DFT results

compound, space group, system, theory, remark, result, experiment
Y6ZnTe3S2, C2/m, "Cl substituting for S, 1 in 6", BEEF-vdW, -, density of states within about 0.4 eV of the Fermi energy 0.451 states/eV per atom, -
S, C2/c, -, rev-vdW-DF2, -, calculated band-gap energy 1.22 eV, S (Fddd): band gap 2.5 eV
Ti2WRu, P4/mmm, "(110) surface, 8.7 Å film", MS0, -, density of states within about 0.2 eV of the Fermi energy 1.212 states/eV per atom, -
PtRh2Ru (110) surface, "P4mm, no. 99", 3.8 Å slab, DFT-PBEsol, -, density of states within about 0.2 eV of the Fermi energy 1.909 states/eV per atom, -
SrSiO3, Pm-3m, "Cd substituting for Si, 1 in 8", r2SCAN+rVV10, -, total spin magnetic moment of the cell 2 μ_B; largest atomic spin magnetic moment 0.434 μ_B, -
SnZnYb (10-10) surface, "P6_3mc, no. 186", 15.9 Å slab, DFT-r2SCAN, -, average nearest-neighbour interatomic distance 2.850 Å; z_max − z_min of the slab's atomic positions 14.92 Å; shortest interatomic distance 2.736 Å, -
Tl2TiO3, Pnma, "(100) surface, 18.9 Å film", N12-SX, "doubtful: the cells may differ in a second way, such as a distortion that only some of them made, so their differences needn't come from the stated change", calculated band-gap energy 3.18 eV, -
W3VSe8, "Pmm2, no. 25", "neutral W monovacancy (v_W) (site 3 of 3), supercell of 24 atoms", DFT-PBEsol, doubtful, total spin magnetic moment of the cell 0.000 μ_B, -
Pb2UTeO8 (001) surface, "P2_1/c, no. 14", 4.0 Å slab, DFT-HSE06, -, VBM depth below vacuum 6.77 eV, -
Ti5Pt3Ni2Ge5, C2, "neutral Ti vacancy (site 3 of 3), 30-atom cell, from the pure elements", SG4, doubtful: it includes the strain energy of another functional's geometry, E_form 4.35 eV, -
CoZrGe (010) surface, "Pnma, no. 62", 3.9 Å slab, DFT-r2SCAN, -, vacuum work function 4.35 eV, -
Sn4Au, -, "film, in (001) orientation,, ~10 Å thick", DFT-PBEsol, -, vacuum work function 4.41 eV, -
Co2NbMg (110) surface, "Fm-3m, no. 225", 4.2 Å slab, DFT (LDA), doubtful: it includes the strain energy of another functional's geometry, γ_surf 1.93 J m⁻², -
L10 CoPt, P4/mmm, -, PBEsol+DMFT, -, largest lasting magnetic moment of any d shell in the paramagnetic regime 1.404 μ_B; highest instantaneous on-site magnetic moment of the d electrons 1.847 μ_B, -
ilmenite zinc tin trioxide, -, "substitutional As on the Zn site (AsZn), substitution level 1/8", DFT-PBEsol, -, substitution energy 2.78 eV, -
MnFe2PdNi2, P4mm, -, PBEsol+DMFT, -, largest lasting magnetic moment of any d shell in the paramagnetic regime 3.466 μ_B; highest instantaneous on-site magnetic moment of the d electrons 3.634 μ_B, -